Task: estimate the PBEsol on HSE06 geometries result for the F_i–Au_Si complex in silicon (-1 charge state, S = 1/2, symmetry close to Cs) (remark: a mean over unlike nuclei or directions; sensitive to the k-mesh).
Answer: sum of Au atomic spin populations 0.12 electrons, sum of F atomic spin populations 0.01 electrons and sum of Si atomic spin populations 0.87 electrons

Task: estimate the HSE result for an Au_i center in monoclinic hafnium oxide (space group #14) (defect charge +2, electron spin 1/2, point symmetry close to Ci) (remark: this charge is never the stable one).
Answer: sum of Au atomic spin populations 0.45 electrons, sum of Hf atomic spin populations -0.02 electrons and sum of O atomic spin populations 0.57 electrons

Task: estimate the r²SCAN on HSE06 geometries result for an Au_Si center in low quartz (silica) (0 charge state, S = 1/2, symmetry close to C1).
Answer: sum of Au atomic spin populations 0.28 electrons, sum of O atomic spin populations 0.73 electrons and sum of Si atomic spin populations -0.01 electrons

Task: estimate the HSE result for Au on Zn's site in wurtzite ZnO (space group P63mc) (charge 0, spin 1/2, about Cs symmetry).
Answer: sum of Au atomic spin populations 0.48 electrons, sum of O atomic spin populations 0.49 electrons and sum of Zn atomic spin populations 0.03 electrons

Task: estimate the r²SCAN on HSE06 geometries result for an Au_Ga center in IGZO (space group #10) (ordered Ga/Zn rows, net charge +1, S = 1/2 spin state, roughly Cs-symmetric).
Answer: sum of Au atomic spin populations 0.25 electrons, sum of Ga atomic spin populations -0.01 electrons, sum of In atomic spin populations 0.00 electrons, sum of O atomic spin populations 0.71 electrons and sum of Zn atomic spin populations 0.05 electrons